At the rev-vdW-DF2 level, the elementary step cyclo[CH(SiI)CHCHCHCH]* → cyclo[CH(Si)CHCHCHCH]* + I* on C54-type TiSi2(131) with mixed Si/Ti termination (lattice setting a < b < c) shows a r(I···Si) of the scissile bond in the transition structure of 4.20 Å, a magnitude of the imaginary vibrational wavenumber at the saddle point, slab kept rigid of 4 1/cm, a net adsorbate charge at the transition state from Bader analysis of -1.74 e and a zero-point vibrational energy correction to the forward reaction barrier of -0.01 eV.